compound & system & functional & remark & Rh 3d5/2 binding energy (referenced to the Fermi level, calibrated to one measured line) [eV] & ΔBE(Rh 3d5/2) vs. the substrate peak [eV] \\
\hline
bare Rh(111) surface & surface Rh atom (bonded to 9 Rh, and to C of the adsorbate; 0.1 Å above the adsorbate-free surface's top heavy atom; one of 4 alike) beside intact adsorbed dicobalt hexacarbonyl tert-butylacetylene, coverage 1.01 per nm² & RPBE ΔSCF on r2SCAN+rVV10 geometries & its lab check passed, but had no case like this; at best metastable, as a reacted form is lower & 307.01 & -0.21 \\